DFT results

At the HSE06 level, the Ga–N complex (Ga_Al–N_i) in wurtzite AlN (charge +1, spin 1, about Cs symmetry, nucleus: Al with 4 N at 1.85 to 1.90 Å, 1.9 Å from the atom with the most spin) (remark: the isotropic part lacks core polarization) shows a smallest-magnitude principal value of the ²⁷Al hyperfine tensor of 16.9 MHz, an intermediate-magnitude principal value of the ²⁷Al hyperfine tensor of 17.1 MHz and a largest-magnitude principal value of the ²⁷Al hyperfine tensor of 29.9 MHz.
At the HSE06 level, Al on Si's site next to F on O's site in HfSiO4 (space group I41/amd) (charge -1, spin 1/2, about Cs symmetry, nucleus: Al with 3 O at 1.70 Å and 1 F at 1.74 Å, part of the defect, 3.84 Å from the atom with the most spin) (remark: this charge is never the stable one; the isotropic part lacks core polarization) shows a smallest-magnitude principal value of the ²⁷Al hyperfine tensor of -0.01 MHz, an intermediate-magnitude principal value of the ²⁷Al hyperfine tensor of -0.46 MHz and a largest-magnitude principal value of the ²⁷Al hyperfine tensor of 0.51 MHz.
At the HSE06 level, a Hg dopant on an Al site (HgAl) in corundum (Al2O3) (charge +1, spin 1, about C3 symmetry, nucleus: Al with 6 O at 1.83 to 2.03 Å, 2.82 Å from the atom with the most spin) (remark: the isotropic part lacks core polarization) shows a smallest-magnitude principal value of the ²⁷Al hyperfine tensor of -5.10 MHz, an intermediate-magnitude principal value of the ²⁷Al hyperfine tensor of -5.79 MHz and a largest-magnitude principal value of the ²⁷Al hyperfine tensor of -5.79 MHz.